* thermal ALD of Ru on Ru(0001) from Ru(C6H6)(chd), then O3, doses: 10 Pa for 2 s then 100 Pa for 10 s, with 5 s purges, chd: 1,3-cyclohexadiene: a mean-field microkinetic model on optB88-vdW//rev-vdW-DF2 (worse than guessing on published processes) (remark: this model missed its lab check; depends on steps whose barriers are unknown; the model has no sink for the precursor's carbon, so any that stays limits growth) lowest deposition temperature within the ALD window, scanned from 50 to 400 °C 325 °C